DFT results

[r²SCAN+rVV10] (2×1) Ge(100) with one hydrogen atom chemisorbed on each atom of the surface dimers, etch step (*Ge)2(*GeH)GeH + NH3(g) → (*Ge)2GeH(NH2) + *GeH2 (NH3 breaking the Ge-Ge dimer bond), 1.28 nm² supercell: length of the new Ge-N bond in the product = 1.86 Å, length of the new Ge-H bond in the product = 1.53 Å